[DFT-PBE] MgCdZn2O4 (space group Amm2): E_form = -1.59 eV atom⁻¹
[DFT-PBEsol] NiAgPt2 (space group R-3m): E_form = -0.03 eV atom⁻¹
[DFT-PBE] ordered Sc0.8In0.2N (space group I4/mmm): E_form = -1.50 eV atom⁻¹
[DFT-r2SCAN] HfGe2SiO8 (space group C2/m): E_form = -2.48 eV atom⁻¹